Simulation summary

Formula  Symmetry  System  Theory  Remark  Result
otherwise H-covered Si(111)  -  reaction Si3H8(g) → SiH(SiH3)2* + H* (dissociative adsorption) at two neighbouring top atoms (bare Si and bare Si), 1.15 nm² cell  r²SCAN+rVV10  -  d(Si–Si) at the TS (bond formed) 3.40 angstrom; d(H–Si) at the TS (bond formed) 1.76 angstrom; TS bond length of the Si–H bond that is cleaved 1.63 angstrom; lower limit of the transition-state imaginary frequency 58 1/cm
tetragonal SrTiO3  I4/mcm  Rh on Ti's site, net spin 2 μB at charge +1 and 1 μB at charge 0  r²SCAN + one-dimensional multiphonon theory with HSE06 coupling  the carrier changes its orbital on the way; depends on the cell's size; may include a distortion of the host itself; from an extrapolated curve; other routes probably dominate; such values missed their lab check badly, and real capture can be far faster  electron-capture cross section of the +1 charge state at 300 K, direct multiphonon process 1.8e-19 cm²
reaction TiCpCl3* → TiCpCl2* + Cl* on Al-terminated Al3Ti(110) precovered with 17.1 H per nm²  -  1.4 nm² cell  optB88-vdW//rev-vdW-DF2  the same calculation in rev-vdW-DF2 missed its lab check on clean surfaces' barriers; the layer rearranges into a higher form than its reference, and a lower one may exist; the search may have missed a lower arrangement of the layer; it binds differently on the clean surface  transition-state destabilization relative to the clean surface, both energies referenced to the gas (positive = less stable) -0.24 eV
clean Si₀.₅Ge₀.₅(100)-p(2×2) with buckled dimers  -  Cl atom (bonded to Al; one of 2 alike) of intact adsorbed AlCl3, coverage 0.82 per nm²  HSE06 ΔSCF on r²SCAN+rVV10 geometries  not checked against measurements; one random arrangement of the alloy  Cl 2p3/2 XPS chemical shift referenced to the Cl atom bonded to Al in the free AlCl₃ molecule -2.58 eV
In₂O₃(111) (bixbyite, hydroxylated, bridging OH: 3.4 nm⁻²)  -  Cl atom (in AlCl2; bonded to Al; accepting an H bond from O) of the adsorbed product of the step O-H* + AlCl3 → O-AlCl2* + HCl, coverage 0.56 per nm²  HSE06 ΔSCF on r²SCAN+rVV10 geometries  its lab check passed, but had no case like this; the product may have lower forms  EB(Cl 2p3/2) (adsorbate-free surface E_vac = 0, calibrated to one experimental line) 203.63 eV
Rh(hfac)(CO)2 adsorbed on Rh(111) precovered with 11.4 Al per nm²  -  1.57 nm² cell, hfac: hexafluoroacetylacetonate  rev-vdW-DF2  the surface itself rearranges; it may split as it lands; the layer has a lower arrangement that the search missed; the search may have missed a lower arrangement of the layer  net Bader charge of the adsorbate -3.71 e; work function change upon adsorption, ΔΦ 0.36 eV; upper end of the adsorbate's harmonic vibrational spectrum 3105 1/cm
P42/nmc tetragonal ZrO₂ containing 3.12% barium and 3.12% tungsten on the metal sites  -  stress-free, one quasi-random Zr30BaWO64 cell  r²SCAN  the same calculation in r2SCAN+rVV10 missed its lab check  ΔE relative to the polar Pca2_1 phase 8.6 meV per formula unit
bare (110)-oriented Mo  -  band of the O-C stretch of CH3 bonded to O (one mode per cell) at the reacting site before the step OMe* → O* + CH3* (earlier: OMe is adsorbed alone), 1.1 nm² cell  PBEsol  -  ⟨d⟩ of the stretching bonds 1.436 angstrom
amorphous multicomponent oxide with In, Ga and Zn cations in a mole ratio of 2:1:3  -  Zn atom (bonded to 4 O; 3.08 Å from the defect) at interstitial H (charge -1; as a hydroxyl; nearest metals Ga at 2.3 Å, Zn at 2.6 Å, Ga at 2.6 Å, In at 2.8 Å and In at 2.8 Å)  LAK on r²SCAN geometries  such values missed their lab check; a learned potential made the glass; metals trap two of the electrons, and in HSE06 such forms are almost never as stable as charge +1; includes a lasting rearrangement of the glass; the sign means little, as η is near 1  electric quadrupole interaction constant C_Q(⁶⁷Zn) 17.0 MHz
gas-phase ligand exchange MoO2I2 + Al(N(CH3)2)3 → MoO2(N(CH3)2)I + Al(N(CH3)2)2I  -  -  ωB97M-V//ωB97X-D3(BJ)  -  Eckart κ(T) for the highest transition state at T = 100 °C 1; Eckart κ(T) for the highest transition state at T = 200 °C 1; Eckart κ(T) for the highest transition state at T = 300 °C 1; Eckart κ(T) for the highest transition state at T = 400 °C 1
second intermediate in the aqueous cleavage of the Si-Si bond of Si(OH)2-Si on an edge of a ten-atom cage cut from silicon and capped with H, as on a (100) face (a cluster model of silicon) by HF2⁻ with NH4⁺  -  3 further explicit waters, etchant at 1 mol/L, its parts already together, associative path; at this point: with the bond broken and a new group on the center  B3LYP-D4/C-PCM  -  r(Si–Si_leaving) 4.230 angstrom; Si-F bond length (entering group) 1.630 angstrom; new bond–leaving group bond angle 142 degrees
initially bare In0.5Ga0.5As(110), after adsorbing 8.2 Cl per nm²  -  reaction Cl(g) → Cl(surface), 1.46 nm² cell  HSE06//r²SCAN+rVV10  r2SCAN+rVV10 missed its lab check on metals; a rebuilt layer, which a real surface needn't reach; the alloy is an ordered stand-in  mean reaction energy between zero coverage and this coverage -2.87 eV